ReTc2N (P-6m2) by r2SCAN => heat of formation -0.23 eV per atom
CoFeAlO4 (P4_1) by r2SCAN+U => heat of formation -2.15 eV per atom
BaMgZn2Al (I4mm) by r2SCAN => heat of formation -0.14 eV per atom
BaPt2GaSn (P4/nmm) by r2SCAN => heat of formation -0.84 eV per atom
SrAgVTe3 (P2_1/m) by r2SCAN+rVV10 => heat of formation -0.87 eV per atom
Sr3CaPtO6 (R-3c) by r2SCAN => heat of formation -2.56 eV per atom
Dy6TeO12 (R-3) by r2SCAN => heat of formation -3.43 eV per atom
Rb3PmHo2Se6 (C2/m) by r2SCAN+rVV10 => heat of formation -2.03 eV per atom
BiMg2InO6 (R3) by r2SCAN => heat of formation -1.99 eV per atom
Na3Ce3InS8 (R-3m) by r2SCAN+rVV10 => heat of formation -1.77 eV per atom
K2EuBr4 (Pbam) by r2SCAN+rVV10 => heat of formation -2.13 eV per atom
VRu3P2 (Pmc2_1) by r2SCAN => heat of formation -0.66 eV per atom
Sc2ZrPdCu2Al3 (Amm2) by r2SCAN => heat of formation -0.60 eV per atom
CdCrSnS4 (Imma) by r2SCAN => heat of formation -0.73 eV per atom
Ag3O2(SeO4) (Cmc2_1) by r2SCAN => heat of formation -0.33 eV per atom
Mn2AgZn9 (P4/mmm) by r2SCAN => heat of formation -0.07 eV per atom
MgIn2SnO6 (R3) by r2SCAN => heat of formation -2.07 eV per atom
Ni2IrZn (Cm) by r2SCAN => heat of formation -0.10 eV per atom
BaMgZn2In2 (P-3m1) by r2SCAN => heat of formation -0.32 eV per atom
C15H15F3N4O2 (P-1) by r2SCAN+rVV10 => heat of formation -0.34 eV per atom
Sr3Co2O6 (C2) by r2SCAN+U => heat of formation -2.25 eV per atom
CaAu3Si (P4/nmm) by r2SCAN => heat of formation -0.55 eV per atom
Fe5Ge2 (P6_3cm) by r2SCAN => heat of formation 0.00 eV per atom
Cs3KAu3 (C2/m) by r2SCAN => heat of formation -0.28 eV per atom